DFT results

Formula; Symmetry; System; Functional; Result
Mo3Al5; Fmm2; -; DFT (r2SCAN); "ρ_calc 5.720 g cm⁻³; mean nearest-neighbour (NN) spacing 2.695 Å; cell length a 6.531 Å; b lattice parameter 6.532 Å; lattice parameter c 11.51 Å; mean bond length between the Mo site and its 12 nearest neighbours 2.826 Å"
NiCo2Cd3; P4/mmm; keeping the NiCo2Al3 lattice; PBEsol+SOC; "near-Fermi-level density of states (DOS, window half-width ≈ 0.2 eV) 0.959 states/eV per atom; max. atomic spin moment ms 0.240 Bohr magnetons; maximum on-site orbital magnetic moment (absolute value) 0.010 Bohr magnetons"